DFT results

Ga5PAs4 (I-4m2, no. 119) | GFN1-xTB (tight binding) | shear modulus (Hill average): 30.75 GPa | Young's modulus (Hill average): 78.50 GPa | elastic constant C11: 104.2 GPa | elastic constant C12: 27.04 GPa | elastic constant C13: 43.97 GPa | elastic constant C33: 87.65 GPa
CdAuZr2 (P4mm, no. 99) | SevenNet-0 (machine-learned potential) | elastic constant C44: 24.16 GPa | Poisson's ratio (Hill average): 0.397 | longitudinal speed of sound in a polycrystal: 3.573 km/s | transverse speed of sound in a polycrystal: 1.480 km/s | elastic Debye temperature: 180.2 K
Li2MgSiTe4 (I-42m, no. 121), +1% [100] uniaxial strain | MN12-L | calculated smallest direct gap: 1.831 eV
Pt2B (P63/mmc) | DFT-r2SCAN (remark: without LO-TO splitting) | highest zone-center phonon: 515 cm⁻¹